Computed values

1. bare TiN(100), reaction Ru(cymene)(chd) → Ru(cymene)* + chd* (Ru(cymene)(chd) = (1,3-cyclohexadiene)(p-cymene)ruthenium) at a full inhibitor layer of acetylacetone (enol) (bound by Hacac → C5H7O2* + ½ H2; 3.4 per nm²), less one molecule per cell,, 1.78 nm² cell: r2SCAN+rVV10 (remark: not checked against measurements; from a constrained structure, not a true saddle; its electronic state is in doubt) reaction barrier from the adsorbed state 4.88 eV
2. amorphous HfO2 with 6.7 OH per nm², reaction HfCl4 → HfCl3* + Cl* at a full inhibitor layer of CF3C2H4SH (bound by CF3C2H4SH + OH* → C3H4SF3* + H2O; 3.3 per nm²), 1.19 nm² cell, gas at 10 Pa: transition-state theory on r2SCAN+rVV10 (remark: not checked against measurements; from a constrained structure, not a true saddle; one patch of a glass that a learned potential made; the product can fall back, so it assumes a further step that takes 1 s; the top may be a constrained point on the way into the layer; with estimated vibrations) log10 of the site-normalised net rate (s⁻¹) at 150 °C, parallel reactions not considered -7.6, log10 of the site-normalised net rate (s⁻¹) at 250 °C, parallel reactions not considered -8.2, log10 of the site-normalised net rate (s⁻¹) at 350 °C, parallel reactions not considered -9.0
3. amorphous SiO2 surface bearing 4.1 OH groups per nm², reaction O-[C5H10F3Si]* + MoO2Cl2 → O-MoOCl2(O[C5H10F3Si])* at a full inhibitor layer of (dimethylamino)dimethyl(3,3,3-trifluoropropyl)silane (bound by SiMe2(C2H4CF3)(NMe2) + H* → SiC5H10F3* + C2H7N; 2.1 per nm²), less one molecule per cell,, 1.45 nm² cell, gas at 10 Pa: transition-state theory on HSE06-D3(BJ)//r2SCAN+rVV10 (remark: not checked against measurements; one patch of a glass that a learned potential made; the product can fall back, so it assumes a further step that takes 1 s; the slab has a lower form; with estimated vibrations) log10 of the site-normalised net rate (s⁻¹) at 250 °C, parallel reactions not considered -10.1, log10 of the site-normalised net rate (s⁻¹) at 400 °C, parallel reactions not considered -9.7, log10 of the site-normalised net rate (s⁻¹) at 550 °C, parallel reactions not considered -10.6
4. clean Ru(0001), reaction MoO2(acac)2 → MoO(acac)2* + O* (MoO2(acac)2 = bis(acetylacetonato)dioxomolybdenum), 1.57 nm² cell: RPBE//r2SCAN+rVV10 (remark: r2SCAN+rVV10 missed its lab check on barriers; an unconfirmed saddle) TS energy relative to separated reactants 0.39 eV
5. bare W(110), reaction C5H14NSi* → CH2* + C4H12NSi* at a full inhibitor layer of (dimethylamino)trimethylsilane (bound by SiMe3(NMe2) → SiC5H14N* + ½ H2; 2.0 per nm²), 1.48 nm² cell: transition-state theory on r2SCAN+rVV10 (remark: this method missed its lab check on layers' densities and losses; with estimated vibrations) Arrhenius parameter Ea for the forward rate constant at 250 °C 0.15 eV, log10(A/s⁻¹) for the forward reaction at 250 °C 12.5, log10 of the forward rate coefficient in s⁻¹ at 250 °C 11.0, log10(forward TOF / s⁻¹) at 250 °C, without the back reaction 11.0
6. bare Cu(111), HfCl4 adsorbed on a full inhibitor layer of benzoic acid (bound by PhCOOH → C7H5O2* + ½ H2; 5.4 per nm²), less one molecule per cell,, 1.48 nm² cell: optB88-vdW//r2SCAN+rVV10 (remark: not checked against measurements) molecular adsorption energy (negative if bound) -0.47 eV